Calculated properties

2H-phase MoS2 (P63/mmc) with 2.08% C-for-S substitution (dopant concentration 7.7×10²⁰ cm⁻³), bulk layered host at its undoped r2SCAN+rVV10 lattice constants, regularly spaced neutral dopants, without spin-orbit effects; TASK on r²SCAN+rVV10 geometries (remark: not checked against measurements); doping-induced conduction band edge shift (aligned at the host cores): 0.062 eV; band-unfolding weight of the CBM state: 90 %; C contribution to the conduction band minimum: 0.3 %
2H-MoTe2 (P63/mmc) with As on 6.25% of the Te sites (1.6×10²¹ cm⁻³), bulk layered crystal, periodic array of neutral dopants, at the undoped r2SCAN+rVV10 lattice, no spin-orbit coupling; LAK on r²SCAN+rVV10 geometries (remark: not checked against measurements; its carriers are neither clearly free nor bound); doping-induced conduction band edge shift (aligned at the host cores): 0.076 eV; band-unfolding weight of the CBM state: 93 %; As contribution to the conduction band minimum: 0.5 %